At the r2SCAN+rVV10 level, monoclinic (P21/c) ZrO2 (clamped to the polar phase's (001) plane at 0% biaxial strain, in its own lowest orientation) shows a mean Bader charge of Zr of 2.68 e and a mean Bader charge of O of -1.34 e.